First-principles data

We ran RPBE//rev-vdW-DF2 on the reaction Rh(MeCp)(chd)* → Rh(cyclo[CH2CHCHCHCHCH])(MeCp)* + H* on Rh(111) precovered with 7.6 CO per nm² (1.57 nm² cell, chd: 1,3-cyclohexadiene) (remark: the barrier may be too high, as the path starts above the reactants' lowest state; the reactant is unbound in this method, so this means little) and found that its intrinsic activation energy of the surface step, from the adsorbed reactant is 0.18 eV.

We ran RPBE//rev-vdW-DF2 on the elementary step CH₃C(CH₂)OH* → CH₃C(CH)OH* + H* at the Al/Ru-terminated (110) surface of RuAl and found that its intrinsic activation energy of the surface step, from the adsorbed reactant is 0.20 eV and its transition-state level on the energy profile, with the gas-phase reactant as zero is -0.07 eV.

We ran optB88-vdW//rev-vdW-DF2 on the reaction Ru(C2H5)(Cp)* → Ru(C2H5)* + (Cp)* on Ru(10-11) (remark: the same calculation in rev-vdW-DF2 missed its lab check; an adsorbate's ring lies on the surface, and has nearly left its metal; the barrier may be too low, as DFT didn't follow the whole path) and found that its intrinsic activation energy of the surface step, from the adsorbed reactant is 0.13 eV.

We ran RPBE//rev-vdW-DF2 on the reaction Mo(PhMe)2* → Mo(cyclo[C(CH2)CHCHCHCHCH])(PhMe)* + H* on Mo(110) precovered with 9.1 O per nm² (surface cell area 1.75 nm²) (remark: includes a transfer of charge that depends on the cell, and is probably overstated; the barrier may be too high, as the path starts above the reactants' lowest state; the layer rearranges into a higher form than its reference, and a lower one may exist) and found that its intrinsic activation energy of the surface step, from the adsorbed reactant is 2.49 eV.